| compound | case | theory | remark | Fermi level position above the ZnO VBM where the stable charge state changes between +4 and +3 [eV] |
|---|---|---|---|---|
| an O vacancy with added 2 H near the interface of amorphous Al2O3 on ZnO(11-20) | 0.5 Å into the ZnO from interface 1 | HISS | one site in one model; a metastable level in HSE06; the passivant doesn't stay bonded at the defect; a nearby site is lower; a lower state of another sort isn't counted; the same calculation in HSE06 missed its lab check | 2.53 |